monoclinic LuAcCl6 in C2, no. 5; HSE06; calculated E_g^dir 6.36 eV
monoclinic Co2AsO6 in C2/m, no. 12; r²SCAN+U; calculated energy band gap 1.9 eV
A15 Nb3Au; r2SCAN; D_calc 11.12 g/cm^3; decomposition energy ΔE_d (compound minus competing phases) 6 meV atom⁻¹; E_coh 5.81 eV atom⁻¹; D(E_F) 1.39 per eV per atom
Na3MgNbO5 in C2; HSE06; calculated E_g^dir 5.31 eV
orthorhombic OsSi2P4 in Cmc21, no. 36; r2SCAN; cell volume per atom 16 Å³ per atom
Tl2CdGeS4 in I-42m; HSE06; calculated energy band gap 1.5 eV
rhombohedral Cs3W2I9 in R3m, no. 160; r²SCAN+rVV10; maximum on-site magnetic moment 2.05 Bohr magnetons; J_s 0.12 T
triclinic Fr3NiO2(O2)2 in P-1, no. 2; r²SCAN+U; maximum on-site magnetic moment 0.81 Bohr magnetons; J_s 0.14 T; magnetic energy difference ΔE = E_other − E_FM (lowest-energy other order) 2 meV per magnetic atom
cubic vanadium(III) oxyfluoride (VOF) in P213, no. 198; r²SCAN+rVV10; D_calc 4.87 g/cm^3; decomposition energy ΔE_d (compound minus competing phases) 93 meV atom⁻¹; E_coh 5.80 eV atom⁻¹; vs lab value: VOF (rutile, P42/mnm): density 4.46 g/cm³ (directly observed density)
cubic Tl2TeCl6 in Fm-3m, no. 225; r²SCAN+rVV10; bulk elastic modulus 23 GPa
monoclinic FeGeO3(OH) in P21, no. 4; r²SCAN+U; ΔH_f -1.6 eV atom⁻¹
tetragonal FePdPt in P4/mmm, no. 123; r2SCAN; reaction exothermicity with solid sulfur 0.83 eV atom⁻¹
orthorhombic CoZnGe in Imm2, no. 44; r2SCAN; net magnetization 0.1 Bohr magnetons per atom
cubic LiW6Ge in Pm-3, no. 200; r2SCAN; net magnetization 0.0 Bohr magnetons per atom
cubic potassium silver trifluoride (KAgF3) in Pm-3m, no. 221; r2SCAN; ΔH_f -2.0 eV atom⁻¹
Fr2Rb2Al5F19 in P4mm; r2SCAN; cell volume per atom 14 Å³ per atom